Simulation summary

cubic perovskite SrNbO3 [Pm-3m], +1% biaxial strain in the (001) plane | TPSS | D(E) averaged from about 0.2 eV below to about 0.2 eV above E_F 0.246 states/eV per atom
PtZn2Ge [P63/mmc, no. 194], +1.5% biaxial strain in the (0001) plane | MGGAC | D(E) averaged from about 0.2 eV below to about 0.2 eV above E_F 0.169 states/eV per atom
ScAl2 [P6/mmm] | TM | D(E) averaged from about 0.2 eV below to about 0.2 eV above E_F 0.380 states/eV per atom | mean magnitude of the group velocity on the Fermi surface 5.530 10⁵ m/s
Zr5Al2Si3 [R-3m, no. 166] | HSE06 hybrid DFT | D(E) averaged from about 0.2 eV below to about 0.2 eV above E_F 0.372 states/eV per atom
MnRhCoGe [F-43m], +2% uniaxial strain along [111] | v2-sregTM | D(E) averaged from about 0.2 eV below to about 0.2 eV above E_F 0.260 states/eV per atom | mean magnitude of the group velocity on the Fermi surface 6.314 10⁵ m/s | near-E_F spin polarization 93.62 % | max. atomic spin moment m_s 3.361 μ_B
NbMoTe4 [Amm2], +1.6% uniaxial strain along [100] | rev-vdW-DF2 | D(E) averaged from about 0.2 eV below to about 0.2 eV above E_F 0.602 states/eV per atom | elastic strain energy 1.933 meV atom⁻¹ | uniaxial tensile stress (negative in compression) 1.559 GPa
NiAs-type BeTe [P63/mmc, no. 194] | GGA-PBEsol | D(E) averaged from about 0.2 eV below to about 0.2 eV above E_F 0.167 states/eV per atom | mean magnitude of the group velocity on the Fermi surface 5.656 10⁵ m/s
Sr4RhAg3 [R-3m] | optB86b-vdW | D(E) averaged from about 0.2 eV below to about 0.2 eV above E_F 0.540 states/eV per atom